| Formula | Symmetry | Case | Theory | Workfunction [eV] |
|---|---|---|---|---|
| ThSi | Cmcm | (131) surface | r²SCAN+rVV10 | 3.04 |
| NiCu2Be3 | P-3m1, #164 | (10-10) surface plane, spin polarization neglected | r2SCAN | 4.64 |
| PtCu2Be9 | P-4m2 | (112) surface | r2SCAN | 4.45 |
| Ti2GaGe3 | Pmma, #51 | (111) surface plane | r2SCAN | 4.30 |
| Yb3IrC4 | C2/m, #12 | (111) surface plane | r²SCAN+rVV10 | 3.21 |
| Ta2B | P-3m1, #164 | (01-11) surface plane | r2SCAN | 4.95 |
| Ti2Sb3S4 | P21/m | (001) surface | r²SCAN+D4 | 5.76 |
| ZrWSi | Pnma, #62 | (210) surface plane | r2SCAN | 4.41 |
| VCoP | Pnma, #62 | (013) surface plane | r2SCAN | 4.26 |
| Zr3Os3BP2 | P-62m, #189 | (10-11) surface plane | PBEsol | 4.05 |
| Sr2P | R-3m | (0001) surface | r2SCAN | 2.83 |
| Ta4Nb4Ge3C6 | P-6m2, #187 | (0001) surface plane | r2SCAN | 5.62 |